Simulation summary

solid BeCl2, framework structure, space group I41/acd, 16 formula units per primitive cell
functional: r²SCAN+rVV10//rev-vdW-DF2
remark: the same calculation in rev-vdW-DF2 missed its lab check on differences between like compounds; melting and decomposition are ignored
log10 of the vapor pressure in Pa at 25 °C: -9.7
log10 of the vapor pressure in Pa at 250 °C: 0.5
log10 of the vapor pressure in Pa at 300 °C: 1.7
log10 of the vapor pressure in Pa at 350 °C: 2.8
T_sub(P_vap = 1 Torr): 590 K

the gas-phase dissociative electron attachment e⁻ + SbMe2(OSiMe3) → SbMe(OSiMe3)⁻ + CH3
functional: ωB97M-V//ωB97X-D3(BJ)
remark: not checked against measurements
0 K thermochemical limit for the reaction: 1.39 eV

underdense amorphous InGaZnO4 of density 5.24 g/cm³, Zn atom (bonded to 4 O; 3.40 Å from the defect) at interstitial H (charge +1; as a hydroxyl; nearest metals Ga at 2.4 Å, In at 2.6 Å, Zn at 2.7 Å, Ga at 2.9 Å and Zn at 3.4 Å)
functional: r²SCAN
remark: such values missed their lab check; a learned potential made the glass
⁶⁷Zn NQCC (C_Q): 19.3 MHz
EFG asymmetry parameter η: 0.44

the aqueous cleavage of the Si-O bond of Si(OH)3-OH by OH⁻, 2 further explicit waters, etchant at 1 mol/L, associative path
functional: ωB97M-V/SMD//B3LYP-D4
remark: this method missed its lab check
G_rel of the reactant complex (RC) at 25 °C, with the infinitely separated reactants set to zero: -17.9 kJ/mol
ΔG‡(TS1) vs. separated reactants (Si–O formation, 25 °C): 26.8 kJ/mol
Gibbs free energy change for forming the intermediate adduct from the separated reactants at 25 °C: 1.4 kJ/mol
ΔG of TS2 vs. separated reactants (Si–O cleavage, 25 °C): 27.9 kJ/mol
relative Gibbs energy of the post-reaction complex (25 °C, separated reactants as zero): -21.9 kJ/mol

monoclinic hafnium oxide [P2_1/c], C(O)-Ti(Hf), charge state +2, at the O site coordinated by 3 Hf at 2.04–2.14 Å
functional: r²SCAN
remark: such values missed their lab check, which had only other elements
initial-state Hf 4f core-level binding energy shift relative to the pristine crystal for an atom 2.8 Å from the defect center: 0.57 eV
initial-state Hf 4f core-level binding energy shift relative to the pristine crystal for an atom 2.9 Å from the defect center: 0.28 eV
initial-state Hf 4f core-level binding energy shift relative to the pristine crystal for an atom 3.2 Å from the defect center: 0.71 eV
initial-state Hf 4f core-level binding energy shift relative to the pristine crystal for an atom 3.4 Å from the defect center: 0.64 eV
initial-state Hf 4f core-level binding energy shift relative to the pristine crystal for an atom 4.1 Å from the defect center: 0.73 eV

α-cristobalite SiO2(101) with 4.9 NH2 per nm², etch step (*O)3Si(NH2) + HF(g) → (*O)3SiF + NH3(g) (HF replacing NH2, with a neighbouring group of the surface as the proton's relay), lateral cell size: 1.63 nm²
functional: transition-state theory on HSE06-D3(BJ)//r²SCAN+rVV10 with a ωB97M-V cluster correction
remark: r2SCAN+rVV10 missed its lab check on barriers; the surface is metastable, as it has a lower form
decadic logarithm of the barrier-crossing frequency per vacant site in s⁻¹ from the gas at 1 Torr and 25 °C: -11.0
decadic logarithm of the barrier-crossing frequency per vacant site in s⁻¹ from the gas at 1 Torr and 250 °C: -5.8
decadic logarithm of the barrier-crossing frequency per vacant site in s⁻¹ from the gas at 1 Torr and 600 °C: -3.1
common logarithm of the rate coefficient in s⁻¹ for crossing the barrier from the adsorbed state at 25 °C: -9.9
common logarithm of the rate coefficient in s⁻¹ for crossing the barrier from the adsorbed state at 250 °C: -0.7
common logarithm of the rate coefficient in s⁻¹ for crossing the barrier from the adsorbed state at 600 °C: 4.1

WSi2 (tungsten disilicide) [I4/mmm], Re(Si)
functional: RPBE on r²SCAN geometries
remark: not checked against measurements; may not be converged with the cell's size
dissolution energy of Re with elemental bulk Re and Si as reference states: 3.77 eV

amorphous InGaZnO_x (In/Ga/Zn molar ratio 5/1/6), O atom (bonded to 3 In; 3.34 Å from the defect) at two interstitial H from a split H2 (charge 0; as one H on metal and a hydroxyl; the metals nearest to either H are Zn at 1.7 Å, Zn at 1.8 Å, In at 2.7 Å, Zn at 2.7 Å and Zn at 2.7 Å)
functional: r²SCAN
remark: such values missed their lab check; a learned potential made the glass
C_Q (e²qQ/h) of ¹⁷O: 5.53 MHz
EFG asymmetry parameter η: 0.28

Si(100)-(2×1) with one OH and one H coadsorbed on each dimer in a non-alternating arrangement along the row, C atom (in a molecule with no bond to the surface; bonded to H, C and N; one of 2 alike) of intact adsorbed 1,3-dimethylimidazol-2-ylidene, 0.85 nm⁻² coverage
functional: PBEsol ΔSCF on r²SCAN+rVV10 geometries
remark: not checked against measurements; the surface is metastable, as it has a lower form; at best metastable, as a reacted form is lower
core-level C 1s binding-energy shift (relative to C bonded to H, C and N in gaseous IMe): 0.31 eV

Pt(111) with subsurface interstitial O, O coverage 4.2 atoms/nm² (2 per cell), most weakly bound atom at its most stable site 2.15–4.3 Å below the surface, the rest staying adsorbed
functional: rev-vdW-DF2
remark: this method missed its lab check on pure metals
energy relative to the O adatom: 2.36 eV

product complex of the gas-phase ligand exchange AlF3 + Al(N(CH3)2)3 → Al(N(CH3)2)F2 + Al(N(CH3)2)2F, spin-zero state
functional: PBE0-D3(BJ)//ωB97X-D3(BJ)
remark: not checked against measurements
H(298 K) − ΣH(free reactants, 298 K): -298.5 kJ/mol

metal-ferroelectric-metal stack of (111)-oriented Pca2_1 Hf0.5Zr0.5O2 and Pt(111) electrodes at zero bias, 6 cation planes thick, ordered alloy, fcc Pt strained to fit the film, abrupt single-domain model, polarization counted from cubic fluorite, with 1/2 O removed for each outermost cation at its top interface, polarized toward the top interface
functional: PBEsol on r²SCAN+rVV10 geometries
remark: not checked against measurements; an electrode reconstructed; an electrode reconstructed in the reference capacitor; includes any change in the interface's reconstruction
uncorrected reaction energy for oxygen loss from the stoichiometric interface, referred to O2 at 0 K: 2.43 eV per O removed

amorphous In-Ga-Zn oxide (In:Ga:Zn = 2:3:1), O atom (bonded to 1 In and 3 Ga; 3.46 Å from the defect) at an O vacancy (charge +2; the missing O was bonded to 1 In, 2 Ga and 1 Zn; nearest metals Zn at 2.2 Å, Ga at 2.3 Å, Ga at 2.3 Å, In at 2.5 Å and Ga at 3.3 Å)
functional: LAK on r²SCAN geometries
remark: such values missed their lab check; a learned potential made the glass; includes a lasting rearrangement of the glass
C_Q (e²qQ/h) of ¹⁷O: 3.30 MHz

PF3 adsorbed on Rh(100)
functional: optB88-vdW//rev-vdW-DF2
remark: the same calculation in rev-vdW-DF2 missed its lab check
energy of adsorption (negative = exothermic): -1.85 eV
formation energy referenced to gas-phase HF, PH3 and H2: -3.39 eV

diamond-cubic germanium, Sb(Ge)-Sn(Ge), at the measured lattice, charge +1, atom: Sb with 3 Ge at 2.61 Å and 1 Sn at 2.76 Å, part of the defect
functional: r²SCAN
ground-state partial charge on antimony from Bader analysis: -0.10 e

cubic zinc selenide, N(Se)-V(Se), charge +1, atom: Zn with 1 N at 1.91 Å and 2 Se at 2.46 Å, 1.9 Å from the defect
functional: r²SCAN
ground-state partial charge on zinc from Bader analysis: 0.89 e
defect-induced change in the Bader charge on zinc: 0.08 e